DFT results

Within LC-ωPBE-D3(BJ)/SMD//B3LYP-D4, Si–N bond cleavage in Si(NHSiH₃)(NH₂)₂-NH₂ (silicon nitride cluster model) via acid hydrolysis with aqueous H₃O⁺ (3 further explicit waters, etchant at 1 mol/L, associative path) (remark: this method missed its lab check; ωB97M-V's Si-N barriers are far below those from measured etch rates) is found to have a maximum Gibbs energy rise from the reactants or any on- or off-path minimum to a later transition state at 25 °C of 29.7 kJ mol⁻¹.
the H₂O₂/HF(aq) oxidation of SiF₃-H (Si-H bond) (3 further explicit waters, etchant at 1 mol/L, its parts already together, multistep oxidation) was studied in ωB97M-V/C-PCM//B3LYP-D4 (remark: this method missed its lab check), where its activation free energy at 25 °C (largest rise from the reactants or any earlier minimum) equals 85.3 kJ mol⁻¹ and its per-bond log10 TST rate (rate in s⁻¹) for 1 M preassociated etchant at T = 25 °C equals -2.1.
the aqueous Si(OH)₂F-OSi(OH)₃ + HF reaction (Si–O cleavage, SiO₂ cluster model) (2 further explicit waters, etchant at 1 mol/L, associative path) was studied in PBE0-D3(BJ)/SMD//B3LYP-D4 (remark: this method missed its lab check), where its activation free energy at 25 °C (largest rise from the reactants or any earlier minimum) equals 42.0 kJ mol⁻¹ and its common logarithm of the transition-state theory (TST) rate per bond per second in 1 molar etchant at 25 °C equals 5.4.
Within ωB97M-V/C-PCM//B3LYP-D4, aqueous-phase rupture of the Si–Ge linkage in Si(OH)₃-GeH₃, a cluster mimicking SiGe, by OH⁻ in the presence of N(CH₃)₄⁺ (3 further explicit waters, etchant at 1 mol/L, its parts already together, associative path) (remark: this method missed its lab check; ωB97M-V's barriers for Ge and SiGe are far above those from measured etch rates) is found to have an activation free energy at 25 °C (largest rise from the reactants or any earlier minimum) of 63.1 kJ mol⁻¹ and a per-bond log10 TST rate (rate in s⁻¹) for 1 M preassociated etchant at T = 25 °C of 1.7.
the Si-N bond-breaking reaction in wet etching of silicon nitride (modeled as a Si(NHSiH₃)(OH)₂-NHSiH₃ cluster) by aqueous HF₂⁻ with NH₄⁺ (3 further explicit waters, etchant at 1 mol/L, its parts already together, associative path) was studied in r²SCAN-D4/SMD//B3LYP-D4 (remark: this method missed its lab check; ωB97M-V's Si-N barriers are far below those from measured etch rates), where its activation free energy at 25 °C (largest rise from the reactants or any earlier minimum) equals 41.0 kJ mol⁻¹ and its per-bond log10 TST rate (rate in s⁻¹) for 1 M preassociated etchant at T = 25 °C equals 5.6.
the aqueous cleavage of the Ga-O bond of GaCl2(H2O)-OGa(OH)2(H2O) (a cluster model of Ga2O3) by HF2⁻ (3 further explicit waters, etchant at 1 mol/L, a path on which the metal first binds the new group) was studied in r²SCAN-D4/SMD//B3LYP-D4 (remark: this method missed its lab check; another path, with a much lower barrier, may be taken instead; the metal has fewer neighbors than in many solids, so may react far more easily than its film; the metal may hold too few waters; ωB97M-V's barriers on metals are below measured ones; forms with a further bridge, which can be much lower, were left out), where its activation free energy at 25 °C (largest rise from the reactants or any earlier minimum) equals 27.3 kJ mol⁻¹ and its common logarithm of the transition-state theory (TST) rate per bond per second in 1 molar etchant at 25 °C equals 8.0.
the aqueous cleavage of the Si-O bond of Si(OSiH3)(CH3)2-OSiH3 (a cluster model of a low-k organosilicate) by two HF (3 further explicit waters, etchant at 1 mol/L, its parts already together, direct path with no adduct) was studied in r²SCAN-D4/SMD//B3LYP-D4 (remark: this method missed its lab check), where its activation free energy at 25 °C (largest rise from the reactants or any earlier minimum) equals 70.9 kJ mol⁻¹ and its per-bond log10 TST rate (rate in s⁻¹) for 1 M preassociated etchant at T = 25 °C equals 0.4.
HF-induced rupture of the Zn–O bond of Zn(OH)(H₂O)₂–OSn(OH)₃ in aqueous medium (cluster representing an oxide of In, Ga, Zn or Sn, like IGZO or ITO) (3 further explicit waters, etchant at 1 mol/L, a path on which the metal first binds the new group) was studied in r²SCAN-D4/SMD//B3LYP-D4 (remark: this method missed its lab check; the metal has fewer neighbors than in many solids, so may react far more easily than its film; the metal may hold too few waters; ωB97M-V's barriers on metals are below measured ones; forms with a further bridge, which can be much lower, were left out), where its activation free energy at 25 °C (largest rise from the reactants or any earlier minimum) equals 39.8 kJ mol⁻¹ and its common logarithm of the transition-state theory (TST) rate per bond per second in 1 molar etchant at 25 °C equals 5.8.